First-principles data

## LaMn2B2 (space group I4/mmm)
r2SCAN results
minimum manganese–boron bond distance d_min: 2.08 Å
minimum lanthanum–boron bond distance d_min: 3.11 Å